At the hybrid DFT (HSE06) level, a (010)-oriented surface of monoclinic Sc5ZrP6 (space group C2/m, no. 12) (film thickness 5.6 Å) (remark: doubtful: it includes the strain energy of another functional's geometry) shows a surface energy per unit area of 1.7 J m⁻².

According to bond-order (force field), the (100) surface of CdZn2Te3 (space group Cmc21) (6.6 Å film) has a surface energy per unit area of 0.7 J m⁻².

According to hybrid DFT (HSE06), the (11-20) surface of YZr3C2S2 (space group P3m1) (6.9 Å film) (remark: doubtful: it includes the strain energy of another functional's geometry) has a surface energy per unit area of 2.1 J m⁻².

According to DFT-PBEsol, a (100)-oriented surface of tetragonal SrCaTe4 (space group P4/nbm, no. 125) (film thickness 13.7 Å) has a surface energy per unit area of 0.5 J m⁻².

At the DFT (r2SCAN) level, a (010)-oriented surface of orthorhombic InAl2AsSb2 (space group Imm2, no. 44) (film thickness 6.5 Å) shows a surface energy per unit area of 0.7 J m⁻².

At the hybrid DFT (HSE06) level, a (010)-oriented surface of triclinic InGaB2As4 (space group P1, no. 1) (film thickness 7.4 Å) shows a surface energy per unit area of 0.5 J m⁻².

According to WC, the (001) surface of Sc2Ti2Sn2N (space group I4/mmm) (14.7 Å film) has a surface energy per unit area of 0.8 J m⁻².

According to DFT-PBEsol, a (110)-oriented surface of cubic FeCoAl2 (space group Fm-3m, no. 225) (film thickness 8.0 Å) has a surface energy per unit area of 2.5 J m⁻².